DFT results

With r2SCAN+rVV10 with HSE06 band edges, we obtain for Fm-3m HoTe(100) on I4/mmm Rb2CaH4(001) (remark: this method failed a lab check: a barrier's change between two metals on one substrate; 4f levels left out) a Schottky barrier Φ_n of 0.35 eV and a Schottky barrier Φ_p of 4.07 eV.
With r2SCAN+rVV10 with HSE06 band edges, we obtain for a Rh₂P (110)/MgAl₂O₄ (110) Schottky contact (remark: this method failed a lab check: a barrier's change between two metals on one substrate) a Schottky barrier Φ_n of 3.62 eV and a Schottky barrier Φ_p of 3.65 eV.
With r2SCAN+rVV10 with HSE06 band edges, we obtain for the Ni (111)–rutile-structured SnO₂ (110) interface a Schottky barrier Φ_n of 0.00 eV.
With r2SCAN+rVV10 with HSE06 band edges, we obtain for a W₂C (101)/ZrGeO₄ (112) Schottky contact (remark: this method failed a lab check: a barrier's change between two metals on one substrate) a Schottky barrier Φ_n of 1.35 eV and a Schottky barrier Φ_p of 4.47 eV.